DFT results

formula	space group	theory	result
tetragonal CaY$_4$	I4/m	r²SCAN	shear modulus G 19.1 GPa; Young's modulus E 48.2 GPa; ν 0.26; density 3.75 g cm⁻³; hydrostatic bulk modulus 33.5 GPa; universal anisotropy index A^U 2.1
hexagonal Nd$_3$CoAlS$_7$	P6$_3$	r²SCAN	m$_e$*[001] 3.6 m_e
CeGdO2S	P3m1	r²SCAN	mean atoms-in-molecules (AIM) charge on Ce 2.03 e; mean atoms-in-molecules (AIM) charge on Gd 2.07 e; mean atoms-in-molecules (AIM) charge on O -1.37 e; mean atoms-in-molecules (AIM) charge on S -1.36 e
rhombohedral La$_3$O$_3$Se	R$\bar{3}$	HSE	computed band gap E$_g$ 0.7 eV
Cu2ZnAlS4	I-42m, #121	r²SCAN	copper 3d occupation number per atom 9.6; occupied Cu 3d band center relative to the Fermi level -2.02 eV; zinc 3d occupation number per atom 10; occupied Zn 3d band center relative to the Fermi level -6.81 eV; aluminum 3p occupation number per atom 1.6; sulfur 3p occupation number per atom 4.9
tetragonal YMg$_2$Si$_2$	P4/mmm	r²SCAN	bulk resistivity times mean free path along the axis where the product is largest 31.2 ×10⁻¹⁶ Ω m²
CsBrF6	R-3	r²SCAN	Br quadrupolar coupling constant C$_Q$ (absolute value) 3.15 MHz; highest-frequency Br NQR line 1.57 MHz; V$_{zz}$ at the F nucleus 20.2 ×10²¹ V/m²; asymmetry parameter of the electric field gradient at F 0.04
monoclinic Ag$_3$PbF$_7$	Cm	r²SCAN	mean atoms-in-molecules (AIM) charge on Ag 0.81 e; mean atoms-in-molecules (AIM) charge on Pb 2.46 e; mean atoms-in-molecules (AIM) charge on F -0.70 e